| compound | system | method | remark | result |
|---|---|---|---|---|
| amorphous 1:3:2 indium-gallium-zinc oxide | Ga atom (bonded to 5 O at 1.86 to 2.05 Å), defect-free, melt-quenched sample 2 | HSE06 on r²SCAN geometries | such values missed their lab check; a learned potential made the glass | nuclear quadrupole coupling constant C_Q of ⁷¹Ga 27.6 MHz |
| amorphous indium gallium oxide with an atomic In:Ga ratio of 1:2 | O atom (neighbours Ga at 1.85 Å (which has 3 O), Ga at 1.87 Å (4 O), Ga at 2.06 Å (6 O); 2.7 Å from the defect) at an O vacancy (charge +1; the missing O was bonded to 1 In and 2 Ga; nearest metals Ga at 1.5 Å, Ga at 1.9 Å, In at 2.4 Å, Ga at 3.5 Å and Ga at 3.5 Å) | r²SCAN | a learned potential made the glass; this form is never the stable one in HSE06 | s-projected atomic spin population (PAW sphere) 0.003 electrons; p contribution to the atom's net spin in its projector augmented-wave (PAW) sphere 0.066 electrons |
| pair of neutral Al and Tl atoms in vacuum | lowest-energy state found, ratio of the interatomic potential to the unscreened nuclear repulsion | scalar-relativistic r²SCAN | not checked against measurements | screening function at r = 0.6 Å 0.0344; screening function at r = 0.7 Å 0.0241; screening function at r = 0.8 Å 0.0174; screening function at r = 0.9 Å 0.0124 |
| Si(100)-(2×1) with one Si–OH and one Si–H per dimer and all Si–OH sites along the same edge of the row | aniline adsorbed, surface cell area 1.18 nm², p = 10 Pa | transition-state theory on r²SCAN+rVV10 | not checked against measurements | log10 of the equilibrium fractional coverage by the intact molecule at 250 °C, ignoring reactions -7.0 |
| reaction acac* → CH3C(O)CC(CH3)O* + H* on Ru/Si-terminated CsCl-type RuSi(110) | acac: acetylacetonate | RPBE//rev-vdW-DF2 | not checked against measurements | energy of reaction with all species adsorbed separately -0.27 eV |
| InGaZnO$_4$ (amorphous, low density, 5.24 g/cm³) | In atom (neighbours O at 2.02, 2.06, 2.06 and 2.09 Å; nearest metal Ga at 3.29 Å; 2.39 Å from the defect) at an O vacancy (charge +2; the missing O was bonded to 1 In, 1 Ga and 1 Zn; nearest metals Ga at 2.1 Å, In at 2.4 Å, Zn at 2.4 Å, Zn at 2.8 Å and In at 3.2 Å) | HSE06 on r²SCAN geometries | such values missed their lab check, which had only other elements; a learned potential made the glass | C_Q(¹¹⁵In) 399 MHz; EFG tensor asymmetry 0.10 |
| reaction Ru(CH2CHCH2)(CH2CCH2)(cod)* → Ru(CH2CHCH2)(cod)* + CH2CCH2* on Ru(0001) | cod: 1,5-cyclooctadiene | harmonic transition-state theory on RPBE//rev-vdW-DF2 | the barrier may be far too high, as the path may not begin at the reactant's lowest pose | log10 of the reverse rate constant in s⁻¹ at 300 °C, per site at unit coverages 2.7 |
| the reaction CH3C(CH2)O* → CH3CO* + CH2* on Mo(110) | - | RPBE//rev-vdW-DF2 | not checked against measurements | energy of reaction with all species adsorbed separately -0.16 eV |